Calculated properties

Q: What does hybrid DFT (HSE06) give for B on Si's site next to interstitial H in Si2N2O (space group Cmc21) (charge +1, spin 1/2, about C1 symmetry, nucleus: Si with 1 O at 1.61 Å and 3 N at 1.70 to 1.82 Å, 1.82 Å from the atom with the most spin)?
A: The net spin within the atom's Voronoi cell is -0.003 electrons, the site-projected net spin of s character (PAW sphere) is -0.003 electrons, the atomic p spin population ρp (PAW sphere) is -0.008 electrons and the d-projected spin magnetization within the atom's PAW sphere is 0.002 electrons.

Task: estimate the RPBE//r2SCAN+rVV10 result for the reaction SiH3(g) + H* → SiH4(g) (abstraction by a radical) at a surface Ge atom on H-covered Ge(110) (1.36 nm² cell) (remark: not checked against measurements; the surface has already gained unpaired spins).
Answer: E_ads before reaction (negative = bound) 0.26 eV

Q: What does DFT (r2SCAN) give for GaN (wurtzite), Gd content 16.7% of cation sites ((0001) film at -3% biaxial strain, one quasi-random Ga40Gd8N48 cell, lowest unconstrained path found for polarization reversal in 48 formula units) (remark: not checked against measurements)?
A: The polarisation switching barrier is 93.2 meV per formula unit.

Q: What does PBEsol on HSE06 geometries give for Ga on the Si site (Ga_Si) in α-quartz silica (space group No. 154) (charge +1, spin 1, about C1 symmetry, nucleus: Ga with 4 O at 1.74 to 1.93 Å, part of the defect, 1.89 Å from the atom with the most spin) (remark: HSE06, which gave the structure, may spread the hole too far; the isotropic part lacks core polarization)?
A: The A_iso(⁶⁹Ga) is -63.9 MHz and the axial hyperfine coupling constant b of ⁶⁹Ga (with A∥ = a + 2b) is 1.52 MHz.

Task: estimate the DFT (r2SCAN) result for an In atom (bonded to 5 O and 1 H; to 6 O without the defect; 2.00 Å from the defect) at interstitial H (charge -1; as H on metal; nearest metals In at 1.9 Å, In at 2.0 Å, Ga at 2.6 Å, Ga at 3.1 Å and In at 3.1 Å) in amorphous In-Ga-Zn-O (In:Ga:Zn = 2:2:1) (remark: not checked against measurements; a learned potential made the glass; usually not the lowest form at this charge; without the cell's charged background, about 0.2 eV higher per unit of positive charge; with the core hole its sign may differ).
Answer: In 1s binding energy shift in the initial-state approximation, relative to the In mean in the pristine film 0.31 eV and initial-state ΔBE(In 1s) vs. the same atom without the defect 0.32 eV

Q: What does PBE0-D3(BJ)//ωB97X-D3(BJ) give for the unimolecular decomposition of NiOF(g) to NiO(g) and F(g) (remark: not checked against measurements; the double hybrid and the other functionals disagree)?
A: The bond dissociation energy D_0 is 4.54 eV.

Q: What does PBE0-D3(BJ)/SMD//B3LYP-D4 with 12 explicit outer waters give for aqueous complex formation ([Pd(H2O)4]^2+ + C2H3O2^- = [Pd(C2H3O2)(H2O)3]^+ + H2O) (ligand, in any protonation state: acetate) (remark: the same calculation in ωB97M-V/SMD missed its lab check; the method's mean absolute error on like measurements is 2.2 log units; a structure keeps a stray imaginary mode)?
A: The log₁₀ K_bind (25 °C) is 7.1.

Task: estimate the transition-state theory on optB88-vdW//r2SCAN+rVV10 result for the reaction HfCp(NMe2)3 → Hf(C5H5)(NMe2)2* + NMe2* (HfCp(NMe2)3 = (cyclopentadienyl)tris(dimethylamido)hafnium) at a full inhibitor layer of octylphosphonic acid (bound by OctPO3H2 → PC8H18O3* + ½ H2; 5.4 per nm²), less one molecule per cell, on bare (110) face of tungsten (1.48 nm² cell, gas at 10 Pa) (remark: not checked against measurements; a surface atom is drawn up, over an unknown barrier; from a constrained structure, not a true saddle; the final products' energy is unknown; the inhibitors move aside, over an unknown barrier; the reference layer relaxed to a lower form; with estimated vibrations).
Answer: log10 of the net rate per site in s⁻¹ at 150 °C, ignoring competing reactions -105.6, log10 of the net rate per site in s⁻¹ at 250 °C, ignoring competing reactions -86.8 and log10 of the net rate per site in s⁻¹ at 350 °C, ignoring competing reactions -74.0